{"compound": "clean Cu(111)", "system": "surface Cu atom (bonded to 9 Cu, and to Cl and Hf of the adsorbate; 0.1 Å above the adsorbate-free surface's top heavy atom; one of 3 alike) beside intact adsorbed HfCl4, surface coverage 1.14 nm⁻²", "method": "RPBE ΔSCF on r2SCAN+rVV10 geometries", "remark": "its lab check passed, but had no case like this", "Cu 2p3/2 binding energy (referenced to the Fermi level, calibrated to one measured line) [eV]": 932.62, "Cu 2p3/2 BE shift from the substrate signal [eV]": -0.19}